First-principles data

formula; space group; case; functional; remark; result
CH2CH(CH)O(ads) → CH2CH(C)O(ads) + H(ads) on the Mo(321) surface; -; -; harmonic transition-state theory on RPBE//rev-vdW-DF2; -; "log10 of the forward rate constant in s⁻¹ at 200 °C 13.0; log10 of the forward rate constant in s⁻¹ at 300 °C 13.1; log10 of the forward rate constant in s⁻¹ at 400 °C 13.1; log₁₀(k_−1/s⁻¹), reverse step, per site with θ = 1 for each reacting adsorbate, T = 300 °C 3.4"
Pd_6 on β-Mo2N-structured tetragonal W2N(001), bare surface; -; lowest form found, unreacted with the surface; GGA-PBEsol; "the same calculation in r2SCAN+rVV10 missed its lab check; rests on an intact structure that is metastable against reacting with the surface; the surface is metastable, as it has a lower form; the flat form isn't level"; "energy cost of dividing into two surface-bound clusters with 4 and 2 atoms 0.86 eV; energy cost of dividing into two surface-bound clusters with 3 and 3 atoms 0.63 eV"
a-Al2O3 with OH coverage of 7.2 nm⁻²; -; "surface Al atom (bonded to 5 O, and to O of the adsorbate; 1.8 Å below the adsorbate-free surface's top heavy atom) beside intact adsorbed Hf(OMe)4, coverage 0.90 per nm²"; PBEsol ΔSCF on r2SCAN+rVV10 geometries; "its lab check passed, but had no case like this; one small patch, and a learned potential made the glass; the surface is metastable, as it has a lower form; partly dissociated, with a bond stretched by over 18%; its calibration, in a metal, may not carry over; a bond of the surface opens"; Al 2p3/2 BE (vs. E_vac of the adsorbate-free surface, one-point calibration to experiment) 79.43 eV
gas-phase dissociative electron attachment e⁻ + GaH3(py) → GaH2(py)⁻ + H; -; py: pyridine; PBE0-D3(BJ)//ωB97X-D3(BJ); "not checked against measurements; a ground state's spin is unsure"; thermodynamic threshold energy at 0 K 2.57 eV
clean GaN(000-1) surface with gallium adatoms in a (2×2) arrangement; -; "reaction HCl(g) → Cl* + H* (dissociative adsorption; Cl goes to the Ga adatom and H to the N rest atom) at an adatom and the nearest rest atom (bare Ga and bare N), 1.05 nm² cell"; rev-vdW-DF2//r2SCAN+rVV10; not checked against measurements; energy change on going from the separated reactants to the product -3.60 eV
TiSi2; Fddd; randomly placed B atoms on Si sites, 11.9 per 100 lattice sites, or 18% of the Si sites; GGA-PBEsol; -; "typical nearest-neighbour B–B separation 2.71 Å; typical nearest-neighbor distance from B to Ti 2.40 Å; typical nearest-neighbor distance from B to Si 2.17 Å; typical nearest-neighbour Ti–Ti separation 3.03 Å; typical nearest-neighbor distance from Ti to Si 2.48 Å; typical nearest-neighbour Si–Si separation 2.49 Å"
rhombohedral IGZO; R3m, no. 160; Ir dopant on a Zn site; r²SCAN; -; "iridium Bader net charge at a total defect charge of +3 1.92 e; iridium Bader net charge at a total defect charge of +2 1.65 e; iridium Bader net charge at a total defect charge of +1 1.34 e"
hydroxylated monoclinic HfO2(001) surface (7.6 bridging OH/nm²); -; "surface Hf atom (bonded to 6 O, and to N of the adsorbate; 0.9 Å below the adsorbate-free surface's top heavy atom) beside the adsorbed product of the step O-H* + O-Hf(NEtMe)3* → (O)2Hf(NEtMe)2* + HNEtMe (earlier: Hf(NEtMe)4 binds at O-H and loses NEtMe as HNEtMe), coverage 0.95 per nm²"; HSE06 ΔSCF on r2SCAN+rVV10 geometries; "its lab check passed, but had no case like this; its calibration, in a metal, may not carry over; the product may have lower forms; less sure for a transition metal in a compound"; Hf 4f7/2 BE (vs. E_vac of the adsorbate-free surface, one-point calibration to experiment) 21.34 eV
lone Au adatom at a B-type step edge on the Au(111) surface; -; -; transition-state theory on r2SCAN+rVV10; "this method missed its lab check on barriers; the prefactor is assumed, and may be tenfold off"; "exchange rate per path for step descent at 25 °C 9.8e+06 s⁻¹; exchange rate per path for step descent at 100 °C 1.1e+08 s⁻¹; exchange rate per path for step descent at 250 °C 1.6e+09 s⁻¹; exchange rate per path for step descent at 400 °C 7.1e+09 s⁻¹"
HF-covered Ge(100), 4.7 molecules/nm² adsorbed on the clean p(2×2) buckled-dimer reconstruction; -; removal of one surface atom as GeF2(g), 1.28 nm² cell; HSE06//r2SCAN+rVV10; "not checked against measurements; a rebuilt layer, which a real surface needn't reach; an upper bound"; energy cost of removal at the easiest site found, with any ligands abstracted from the surface 1.79 eV
Ir(100) + 3.4 H/nm² (adsorbed on the bare surface); -; 1.18 nm² cell; r2SCAN+rVV10; from a provisional projection; "average ICOHP of the H-Ir bonds for added H coordinated to 2 Ir -2.22 eV; mean BO(H–Ir) by ICOBI, added H bonded to 2 Ir 0.32"
breakup of the free GaF(OH)⁻ ion into separated GaF and OH⁻ fragments; -; -; ωB97M-V//ωB97X-D3(BJ); not checked against measurements; fragmentation energy at 0 K 2.63 eV